According to r²SCAN with a full core hole, an O atom (of a hydroxyl; neighbours Zn at 1.94 Å (which has 4 O), Zn at 2.03 Å (5 O), Zn at 2.07 Å (4 O); H at 1.020 Å; 1.02 Å from the defect) at interstitial H (charge +1; as a hydroxyl; nearest metals Zn at 2.2 Å, Zn at 2.4 Å, Zn at 2.4 Å, Ga at 2.6 Å and Zn at 2.8 Å) in a-InGaZnO (In:Ga:Zn = 1:3:6) (1 eV broadening, energies calibrated against the measured ZnO peak) (remark: not checked against measurements; a learned potential made the glass; includes a lasting rearrangement of the glass) has a maximum cross section σ_max of the sole O K-edge absorption peak of 1.31 Mb.

At the LAK with a full core hole on r²SCAN geometries level, an O atom (neighbours In at 2.09 Å (which has 5 O), In at 2.15 Å (6 O), In at 2.24 Å (6 O)) in a-InGaZnO (In:Ga:Zn = 2:1:2) (undefected host, quenched structure no. 3, broadening width 1 eV, energies corrected to reproduce the experimental peak in ZnO) (remark: not checked against measurements; a learned potential made the glass) shows an O K-edge absorption cross section at the 1st of 2 peaks of 0.72 Mb and an O K-edge XANES peak height (absolute cross section, 2nd of 2 peaks) of 1.11 Mb.

According to r²SCAN with half a core hole, an O atom (neighbours In at 2.13 Å (which has 5 O), In at 2.16 Å (5 O), In at 2.28 Å (6 O), In at 2.42 Å (5 O); 2.72 Å from the defect) at an O vacancy (charge 0; the missing O was bonded to 4 In; nearest metals In at 1.9 Å, In at 2.1 Å, In at 2.3 Å, In at 2.3 Å and In at 3.4 Å) in a-InGaZnO (In:Ga:Zn = 10:1:1) (1 eV broadening, energies calibrated against the measured ZnO peak) (remark: not checked against measurements; a learned potential made the glass) has an O K-edge absorption cross section at the 1st of 4 peaks of 0.96 Mb, an O K-edge XANES peak height (absolute cross section, 2nd of 4 peaks) of 0.64 Mb, an O K-edge NEXAFS cross section at the 3rd of 4 maxima of 0.99 Mb and a σ_abs at the 4th of 4 O K-edge maxima of 0.39 Mb.

According to r²SCAN with a full core hole, an O atom (neighbours Ga at 1.81 Å (which has 4 O), Ga at 1.85 Å (4 O), Zn at 2.08 Å (4 O)) in amorphous InGaZnO4 (defect-free, quenched sample 5, 1 eV broadening, energy scale calibrated to ZnO's measured peak) (remark: not checked against measurements; a learned potential made the glass) has a maximum cross section σ_max of the sole O K-edge absorption peak of 1.36 Mb.

According to r²SCAN with half a core hole, an O atom (neighbours Zn at 2.08 Å (which has 4 O), In at 2.09 Å (6 O), In at 2.11 Å (5 O), In at 2.21 Å (6 O)) in a-InGaZnO (In:Ga:Zn = 4:1:1) (undefected host, quenched structure no. 3, broadening width 1 eV, energies corrected to reproduce the experimental peak in ZnO) (remark: not checked against measurements; a learned potential made the glass) has an O K-edge absorption cross section at the 1st of 3 peaks of 1.31 Mb, an O K-edge XANES peak height (absolute cross section, 2nd of 3 peaks) of 0.76 Mb and an O K-edge NEXAFS cross section at the 3rd of 3 maxima of 0.98 Mb.

At the r²SCAN with a full core hole level, an O atom (of a hydroxyl; neighbours Zn at 1.94 Å (which has 4 O), Zn at 2.11 Å (4 O), In at 2.30 Å (6 O); H at 0.975 Å; 0.98 Å from the defect) at interstitial H (charge +1; as a hydroxyl; nearest metals Zn at 2.3 Å, Zn at 2.5 Å, Zn at 2.5 Å, In at 2.6 Å and In at 2.7 Å) in a-InGaZnO (In:Ga:Zn = 3:1:2) (1 eV broadening, energies calibrated against the measured ZnO peak) (remark: not checked against measurements; a learned potential made the glass) shows an O K-edge absorption cross section at the 1st of 3 peaks of 1.37 Mb, an O K-edge XANES peak height (absolute cross section, 2nd of 3 peaks) of 1.30 Mb and an O K-edge NEXAFS cross section at the 3rd of 3 maxima of 1.01 Mb.

At the r²SCAN with half a core hole level, an O atom (neighbours Ga at 1.93 Å (which has 5 O), In at 2.02 Å (5 O), In at 2.13 Å (6 O)) in a-In-Ga-O (cation ratio In:Ga = 1:1) (undefected host, quenched structure no. 3, broadening width 1 eV, energies corrected to reproduce the experimental peak in ZnO) (remark: not checked against measurements; a learned potential made the glass) shows an O K-edge absorption cross section at the 1st of 4 peaks of 0.98 Mb, an O K-edge XANES peak height (absolute cross section, 2nd of 4 peaks) of 0.90 Mb, an O K-edge NEXAFS cross section at the 3rd of 4 maxima of 0.77 Mb and a σ_abs at the 4th of 4 O K-edge maxima of 0.55 Mb.

At the LAK with a full core hole on r²SCAN geometries level, an O atom (neighbours Ga at 1.87 Å (which has 4 O), In at 2.13 Å (4 O), In at 2.16 Å (5 O); 2.76 Å from the defect) at an O vacancy (charge 0; the missing O was bonded to 1 In, 1 Ga and 2 Zn; nearest metals Ga at 1.7 Å, Zn at 1.9 Å, Zn at 2.0 Å, In at 2.9 Å and Ga at 3.2 Å) in a-InGaZnO (In:Ga:Zn = 4:2:3) (1 eV broadening, energies calibrated against the measured ZnO peak) (remark: not checked against measurements; a learned potential made the glass) shows an O K-edge absorption cross section at the 1st of 3 peaks of 0.87 Mb, an O K-edge XANES peak height (absolute cross section, 2nd of 3 peaks) of 0.61 Mb and an O K-edge NEXAFS cross section at the 3rd of 3 maxima of 0.79 Mb.

At the r²SCAN with half a core hole level, the mean spectrum of 32 random O atoms in a-InGaZnO (In:Ga:Zn = 3:1:1) (pristine structure, 1 eV smearing, energy scale set by matching the ZnO peak to experiment) (remark: not checked against measurements; a learned potential made the glass) shows an O K-edge absorption cross section at the 1st of 2 peaks of 0.91 Mb and an O K-edge XANES peak height (absolute cross section, 2nd of 2 peaks) of 0.91 Mb.

At the LAK with a full core hole on r²SCAN geometries level, an O atom (neighbours Zn at 1.99 Å (which has 4 O), Zn at 2.04 Å (5 O), Zn at 2.05 Å (5 O), In at 2.14 Å (5 O); 3.56 Å from the defect) at an O vacancy (charge 0; the missing O was bonded to 2 In and 2 Zn; nearest metals In at 1.7 Å, Zn at 2.3 Å, In at 2.5 Å, Zn at 2.6 Å and Zn at 3.1 Å) in a-In-Zn-O (cation ratio In:Zn = 1:3) (1 eV broadening, energies calibrated against the measured ZnO peak) (remark: not checked against measurements; a learned potential made the glass; it may ionize in a larger cell; includes a lasting rearrangement of the glass) shows an O K-edge absorption cross section at the 1st of 2 peaks of 1.02 Mb and an O K-edge XANES peak height (absolute cross section, 2nd of 2 peaks) of 0.49 Mb.

At the r²SCAN with a full core hole level, an O atom (neighbours Zn at 1.93 Å (which has 5 O), In at 2.12 Å (6 O), In at 2.15 Å (6 O), In at 2.27 Å (6 O)) in a-In-Zn-O (cation ratio In:Zn = 1:1) (undefected host, quenched structure no. 3, broadening width 1 eV, energies corrected to reproduce the experimental peak in ZnO) (remark: not checked against measurements; a learned potential made the glass) shows an O K-edge absorption cross section at the 1st of 3 peaks of 0.97 Mb, an O K-edge XANES peak height (absolute cross section, 2nd of 3 peaks) of 0.89 Mb and an O K-edge NEXAFS cross section at the 3rd of 3 maxima of 0.67 Mb.

At the r²SCAN with half a core hole level, an O atom (neighbours Ga at 1.86 Å (which has 4 O), Ga at 1.92 Å (5 O), In at 2.14 Å (6 O)) in a-In-Ga-O (cation ratio In:Ga = 3:1) (undefected host, quenched structure no. 2, broadening width 1 eV, energies corrected to reproduce the experimental peak in ZnO) (remark: not checked against measurements; a learned potential made the glass) shows an O K-edge absorption cross section at the 1st of 5 peaks of 1.02 Mb, an O K-edge XANES peak height (absolute cross section, 2nd of 5 peaks) of 0.85 Mb, an O K-edge NEXAFS cross section at the 3rd of 5 maxima of 0.78 Mb, a σ_abs at the 4th of 5 O K-edge maxima of 0.79 Mb and a σ_abs at the 5th of 5 O K-edge maxima of 0.54 Mb.